Simulation summary

According to DFT-r2SCAN, Cu2BiScSe4 [Amm2] has an energy relative to the I-42m ordering of -2.515 meV/atom.

According to M06-SX, Al2NaLiSe4 [Amm2] (remark: doubtful: it includes the strain energy of another functional's geometry) has an energy relative to the I-42m ordering of 6.772 meV/atom.

According to RPA@r2SCAN, Cu3SbSe4 [Pmm2] has an energy relative to the I-42m ordering of 84.45 meV/atom.

According to DFT-HSE06, MgGa2GeN4 [Pmm2] has an energy relative to the I-42m ordering of 64.67 meV/atom.

According to DFT-PBEsol, GaCuZn2Se4 [Pmm2] has an energy relative to the I-42m ordering of 35.57 meV/atom.

According to DFT-PBEsol, AgLi2NaI4 [I-4] has an energy relative to the I-42m ordering of -0.283 meV/atom.

According to DFT-HSE06, HgLi2Br4 [Aem2] has an energy relative to the I-42m ordering of 17.70 meV/atom.

At the SevenNet-0 (machine-learned potential) level, ZnCdCa2Se4 [Pmm2] shows an energy relative to the I-42m ordering of 5.323 meV/atom.